Formula  Symmetry  Theory  Net magnetic moment [μB per atom]
Ca$_2$Sn$_4$Y$_3$  P2$_1$/c, #14  DFT-r2SCAN  0.10
FeGa$_6$Ru$_5$  Immm, #71  DFT-r2SCAN  0.00
Cl$_2$F$_2$MnRb$_2$  I4/mmm, #139  r²SCAN+U  0.00
Co$_2$Ga$_9$La$_3$  Immm, #71  DFT-r2SCAN  0.00
Ir$_3$Pu$_2$Si  R-3m, #166  DFT-r2SCAN  0.00
Cl$_2$F$_4$IrRb$_2$  C2/m, #12  DFT-r2SCAN  0.00
Ce$_3$K$_4$NaSe$_8$  R-3m, #166  r²SCAN+rVV10  0.06
Ca$_3$Mn$_4$O$_{12}$Y  Pm, #6  r²SCAN+U  0.65
Cl$_6$Cu$_3$K  C2/m, #12  DFT-r2SCAN  0.00
Cu3SnF8  C222  DFT-r2SCAN  0.08
V2FePt  P4/mmm  DFT-r2SCAN  0.23
Se$_6$Sr$_2$Tl$_3$U  C2/m, #12  r²SCAN+rVV10  0.00